Computed values

## germanium (111) surface, fully hydrogen-terminated with one H per top Ge atom, after adsorbing 4.8 H per nm², 1.25 nm² cell
r2SCAN+rVV10 results
remark: a rebuilt layer, which a real surface needn't reach; this method missed its lab check on level shifts
valence band edge of the top half of the slab, referenced to the vacuum level: -4.62 eV
vacuum-referenced CBM projected on the upper half of the slab: -3.71 eV

## Mo on Ru(0001)-supported pseudomorphic bilayer W (one adatom)
transition-state theory on PBEsol results
remark: not checked against measurements; the search for paths was incomplete; probably depends on the cell's size; the added element's arrangement is assumed; the prefactor is assumed, and may be tenfold off
rate constant k_hop(25 °C) per path, second easiest direction: 4.6e+09 s⁻¹
rate constant k_hop(100 °C) per path, second easiest direction: 2.5e+10 s⁻¹
rate constant k_hop(250 °C) per path, second easiest direction: 1.8e+11 s⁻¹
rate constant k_hop(400 °C) per path, second easiest direction: 5.8e+11 s⁻¹